Simulation summary

| formula | space group | system | functional | result |
|---|---|---|---|---|
| (100)-oriented GeHfO₄ surface | Cmmm, No. 65 | 13.1-Å-thick slab | DFT-PBE | ionization energy 7.8 eV |
| Ti₃VO₈ | Cmmm, No. 65 | neutral v_Ti defect (site 1 of 2), simulation box of 24 atoms | DFT-PBEsol | mean outward relaxation of the nearest neighbours around the defect 0.143 angstrom; largest displacement of a host atom 0.298 angstrom |